mBEEF predicts that the point defect Ta_Nb in Ti2NbAl3 (space group No. 164) (substituted fraction x = 1/6) has a substitutional energy of 0.21 eV.

r2SCAN predicts that the point defect Cd_Mg (site 3 of 3) in Mg2ZrPt3 (space group No. 164) (substituted fraction x = 1/12) has a substitutional energy of 0.86 eV.

r2SCAN gives the point defect Ga_Sn in kesterite BeCu2SnSe4 (substituted fraction x = 1/4) a substitutional energy of -0.61 eV.

r2SCAN gives the point defect Bi_Te in Ga4SnSb2Te (space group No. 121) (substituted fraction x = 1/4) a substitutional energy of 0.96 eV.

r2SCAN+D3(BJ)-ATM gives Se substituting for O in ScCuOS (space group R-3m) (1 in 8) a substitutional energy of 5.32 eV.

HSE06 predicts that the point defect Li_Ag in AgZn7Ga4 (space group No. 164) (substituted fraction x = 1/4) has a substitutional energy of -0.38 eV.

PBEsol predicts that the point defect As_Se in Pb4SSe2Te (space group No. 65) (substituted fraction x = 1/8) has a substitutional energy of 1.59 eV.

r2SCAN+SOC gives the point defect Pb_Sn in PtCuZn3Sn2 (space group No. 194) (substituted fraction x = 1/12) (remark: doubtful: it includes the strain energy of another functional's geometry) a substitutional energy of 0.61 eV.

OFR2 predicts that Pt substituting for Rh in Ca2Rh (space group Fm-3m) (1 in 16) (remark: doubtful: it includes the strain energy of another functional's geometry) has a substitutional energy of -1.69 eV.

PET-OMat-S (machine-learned potential) gives the point defect Mo_Si in orthorhombic BeSiN2 (substituted fraction x = 1/8) a substitutional energy of 4.79 eV.

optB88-vdW gives the point defect B_Se in a sheet of Pd2Te2SeS (substituted fraction x = 1/4) (remark: doubtful: it includes the strain energy of another functional's geometry) a substitutional energy of 2.49 eV.

HSE06 predicts that the point defect Mn_V in VTe2 (space group No. 164) (substituted fraction x = 1/9) (remark: doubtful: it includes the strain energy of another functional's geometry) has a substitutional energy of 0.59 eV.

r2SCAN gives the point defect Sr_K in KNa2CrO4 (space group No. 121) (substituted fraction x = 1/4) a substitutional energy of -2.04 eV.

N12 predicts that the point defect Zn_Bi in LiSn2BiSe4 (space group No. 10) (substituted fraction x = 1/4) (remark: doubtful) has a substitutional energy of 0.26 eV.

HSE06 gives the point defect Sr_Ba (next to 6 Au and 12 Pt) in Ba2Pt5Au5 (space group No. 47) (substituted fraction x = 1/4) a substitutional energy of 0.01 eV.

MACE-MPA-0 (machine-learned potential) predicts that the point defect Mn_Mg (site 2 of 3) in Mg5Sb (space group No. 65) (substituted fraction x = 1/30) has a substitutional energy of 0.58 eV.